{"formula": "Al4As4CdMn5Se6", "sg": "R3m", "xc": "r2SCAN", "E_f [eV/atom]": -0.8}